{"formula": "TaTiRu2", "sg": "Pmma", "case": "(100) face, 4.4 Å film", "xc": "DFT (PBEsol)", "mean nearest-neighbour (NN) spacing [Å]": 2.522, "slab thickness d between the centres of the outermost atoms [Å]": 2.131, "smallest interatomic separation [Å]": 2.511}
{"formula": "HfNbN2", "sg": "P3m1", "case": "V_Nb^× center, 36-atom cell", "xc": "DFT (PBE)", "density of states N(E) averaged over approximately EF ± 0.4 eV [states/eV per atom]": 0.353}
{"formula": "Sb2Te3", "case": "sheet", "xc": "WC", "VBM depth below vacuum [eV]": 5.09}
{"formula": "CuAu-I Ga0.5Al0.5As", "case": "Al_Ga^× center, 32-atom cell, from the pure elements", "xc": "PET-OMat-S+D3(BJ) (machine-learned potential)", "formation energy E_f [eV]": -0.24}
{"formula": "YCoGa5", "sg": "P4/mmm", "case": "neutral Ga-on-Y antisite, 28-atom cell", "xc": "DFT (PBE)", "average outward movement of the atoms coordinating the defect site [Å]": -0.050, "maximum change in position of a host atom [Å]": 0.075}
{"formula": "FeCo2", "case": "thin film exposing the (001) face, about 8 Å thick ({0001} on the underlying hexagonal axes), with Ru for the outermost Fe", "xc": "optB88-vdW", "density of states N(E) averaged over approximately EF ± 0.2 eV [states/eV per atom]": 1.186, "electron spin polarization in an energy window around EF [%]": -1.59, "largest atomic spin magnetic moment [μ_B]": 2.287}
{"formula": "MoCSi", "sg": "I4mm", "case": "As_C center, 1 in 9", "xc": "r2SCAN meta-GGA", "density of states N(E) averaged over approximately EF ± 0.4 eV [states/eV per atom]": 0.506}
{"formula": "Fe2S3O12", "sg": "R-3", "case": "Co_Fe center (site 2 of 2), 1 in 4", "xc": "DFT (PBEsol)", "ΔE_sub [eV]": 1.55}